Simulation summary

Within DD-r2SCAN, Se_N in beta-silicon nitride (on the N site with 3 Si neighbours at a mean 1.74 Å, net spin 1 μB at charge -2 and 0 μB at charge -3) (remark: it has rearranged away from the named sites; one charge is never the lowest (negative U); such values missed their lab check) is found to have a Franck–Condon relaxation energy in charge state -2 after a vertical transition from charge state -3 of 1.51 eV and a Franck–Condon relaxation energy in charge state -3 after a vertical transition from charge state -2 of 1.10 eV.

Within hybrid DFT (HSE06), the (F_O–H_i) defect complex in monoclinic hafnium oxide (P21/c, #14) (on the O site with 3 Hf neighbours at a mean 2.08 Å, net spin 1 μB at charge +1 and 0 μB at charge 0, in a metastable form at charge +1) (remark: one charge is never the lowest (negative U); such values missed their lab check) is found to have a Franck–Condon relaxation energy in charge state +1 after a vertical transition from charge state 0 of 1.67 eV and a Franck–Condon relaxation energy in charge state 0 after a vertical transition from charge state +1 of 2.30 eV.

Within DD-r2SCAN, the (B_Si–In_Si) defect complex in silicon (net spin 0 μB at charge 0 and 1 μB at charge -1) (remark: the spin is unsure; such values missed their lab check) is found to have a Franck–Condon relaxation energy in charge state 0 after a vertical transition from charge state -1 of 0.07 eV, a Huang–Rhys factor S for relaxation in charge state 0 from the geometry of charge state -1 of 4.3, a 1D effective phonon energy ħΩ, charge 0, 0/-1 CCD of 17 meV, a Franck–Condon relaxation energy in charge state -1 after a vertical transition from charge state 0 of 0.12 eV, a Huang–Rhys factor S for relaxation in charge state -1 from the geometry of charge state 0 of 5.0 and a 1D effective phonon energy ħΩ, charge -1, 0/-1 CCD of 23 meV.

Within hybrid DFT (HSE06), Al_Si in alpha-quartz silica (P3221, #154) (net spin 2 μB at charge +1 and 1 μB at charge 0) (remark: from an extrapolated curve; such values missed their lab check) is found to have a Franck–Condon relaxation energy in charge state +1 after a vertical transition from charge state 0 of 0.91 eV and a Huang–Rhys factor S for relaxation in charge state +1 from the geometry of charge state 0 of 24.

Co_Si in 4H-silicon carbide (P63mc, #186) (on the hexagonal site of Si, net spin 1 μB at charge 0 and 2 μB at charge -1, in a metastable form at charge -1) was studied in DFT (r2SCAN) (remark: such values missed their lab check), where its Franck–Condon relaxation energy in charge state 0 after a vertical transition from charge state -1 equals 0.32 eV, its Huang–Rhys factor S for relaxation in charge state 0 from the geometry of charge state -1 equals 5.2, its 1D effective phonon energy ħΩ, charge 0, 0/-1 CCD equals 52 meV, its Franck–Condon relaxation energy in charge state -1 after a vertical transition from charge state 0 equals 0.34 eV, its Huang–Rhys factor S for relaxation in charge state -1 from the geometry of charge state 0 equals 5.3 and its 1D effective phonon energy ħΩ, charge -1, 0/-1 CCD equals 56 meV.

Within DD-r2SCAN, Ta_Ga in gallium nitride (net spin 0 μB at charge +2 and 1 μB at charge +1) (remark: such values missed their lab check) is found to have a Franck–Condon relaxation energy in charge state +2 after a vertical transition from charge state +1 of 0.70 eV, a Huang–Rhys factor S for relaxation in charge state +2 from the geometry of charge state +1 of 15, a 1D effective phonon energy ħΩ, charge +2, +2/+1 CCD of 41 meV, a Franck–Condon relaxation energy in charge state +1 after a vertical transition from charge state +2 of 0.64 eV, a Huang–Rhys factor S for relaxation in charge state +1 from the geometry of charge state +2 of 15 and a 1D effective phonon energy ħΩ, charge +1, +2/+1 CCD of 38 meV.